DFT results

1. AlInScY (P4mm, no. 99), Cd_In center, substituted fraction x = 1/8: DFT (PBEsol) substitution energy E_sub 0.17 eV
2. MgN2Zr(100) surface (Pnma, no. 62), film 9.6 angstroms in thickness: optB86b-vdW electron affinity 2.65 eV
3. AgPd8Zn2(010) surface (Immm, no. 71), film 10.3 angstroms in thickness: r2SCAN meta-GGA work function 4.83 eV
4. Al4Ni (I4/mmm, no. 139): HSE06 hybrid DFT (remark: doubtful) average DOS within approximately ±0.4 eV of the Fermi level 0.317 states/eV per atom
5. PbFe2HfO6 (Amm2), neutral O vacancy (next to 2 Fe and 1 Hf), 30-atom cell: DFT (PBEsol) (remark: not the ground state) avg. 1NN radial relaxation around the defect (+ outward, − inward) 0.007 Å, largest displacement of a host atom 0.381 Å
6. CoPt3(100) surface (I4/mmm, no. 139), film 7.6 angstroms in thickness: r2SCAN meta-GGA magnetization M 0.78 μB/atom
7. Ag3Hf2Pt2Sc (Amm2, no. 38): DFT (PBEsol) average DOS within approximately ±0.4 eV of the Fermi level 0.537 states/eV per atom, Voigt–Reuss–Hill shear modulus 55.32 GPa, Young's modulus (Voigt–Reuss–Hill average) 145.7 GPa, largest normal-mode wavenumber at the simulation cell's Brillouin-zone center 235.7 cm-1, alloy formation enthalpy from the P-62m parent compounds Sc3Pt2Ag3 and Hf3Pt2Ag3 -3.726 meV atom⁻¹, Hill-averaged Poisson ratio 0.317
8. SbSeZr (C2/m, no. 12): HSE06 hybrid DFT average DOS within approximately ±0.4 eV of the Fermi level 0.174 states/eV per atom
9. AgGeMg2Te4 (I-42m, no. 121), neutral V_Ge center, calculated in a cell of 32 atoms: DFT-LDA average DOS within approximately ±0.4 eV of the Fermi level 0.201 states/eV per atom
10. Y2IrNiAl (Imm2): r2SCAN meta-GGA volume per atom 19.4 Å^3/atom
11. As3O16PSc2V2 (Cm, no. 8): evGW0@r2SCAN theoretical bandgap 3.63 eV
12. RuTa5W4, slab cut parallel to the (110) plane, around 9 angstroms thick, outermost ruthenium swapped out for cobalt: DFT (PBEsol) average DOS within approximately ±0.2 eV of the Fermi level 0.837 states/eV per atom
13. ClCs2HO (P21/m, no. 11): MACE-MPA-0 (machine-learned potential) softest optical mode frequency at q = 0 (negative if unstable) 37.81 cm-1
14. Ni2Ru5(11-20) surface (R-3m, no. 166), film 6.6 angstroms in thickness: DFT (PBEsol) work function 4.56 eV
15. magnesium telluride (R3m, no. 160), Bi_Te center (site 1 of 3), substituted fraction x = 1/21: vdW-DF-C09 net spin magnetization integrated over the cell 1 Bohr magnetons, largest single-site spin moment (m_max) 0.542 Bohr magnetons
16. MgS3Sr2 (P-3m1, no. 164): PBEsol+D3(BJ) mh* (harmonic average over directions) 0.499 m₀